Crystal; System; Theory; Remark; ¹⁷O quadrupole coupling C_Q (eQV_zz/h) [MHz]; Electric-field-gradient (EFG) asymmetry η
amorphous In-Zn-O with In:Zn = 2:1; "O atom (bonded to 2 In and 2 Zn; 3.24 Å from the defect) at an O vacancy (charge 0; the missing O was bonded to 3 In; nearest metals In at 1.9 Å, In at 2.0 Å, In at 2.5 Å, Zn at 3.0 Å and Zn at 3.1 Å)"; DFT-r2SCAN; "such values missed their lab check; a learned potential made the glass"; -2.74; 0.57
amorphous In-Ga oxide (In:Ga = 3:1); "O atom (bonded to 3 In and 1 Ga; 3.18 Å from the defect) at an O vacancy (charge +2; the missing O was bonded to 3 In; nearest metals In at 2.4 Å, In at 2.6 Å, In at 2.8 Å, In at 2.8 Å and Ga at 2.9 Å)"; DFT-r2SCAN; "such values missed their lab check; a learned potential made the glass"; 3.86; 0.06
amorphous In-Zn-O with In:Zn = 1:1; "O atom (neighbours In at 2.06 Å (which has 5 O), In at 2.08 Å (5 O), In at 2.17 Å (4 O); 2.54 Å from the defect) at interstitial H (charge -1; as H on metal; nearest metals In at 1.9 Å, Zn at 2.0 Å, In at 2.2 Å, In at 3.0 Å and In at 3.4 Å)"; LAK on r2SCAN geometries; "such values missed their lab check; a learned potential made the glass; usually not the lowest form at this charge; includes a lasting rearrangement of the glass"; 4.80; 0.61
amorphous In-Ga-O with In:Ga = 1:2; "O atom (bonded to 3 In; to 3 In and 1 Ga without the defect; 2.59 Å from the defect) at interstitial H (charge -1; as a hydroxyl; nearest metals Ga at 2.3 Å, In at 2.5 Å, In at 2.5 Å, In at 2.8 Å and Ga at 3.1 Å)"; DFT-r2SCAN; "such values missed their lab check; a learned potential made the glass; metals trap two of the electrons, and in HSE06 such forms are almost never as stable as charge +1; includes a lasting rearrangement of the glass"; 4.68; 0.53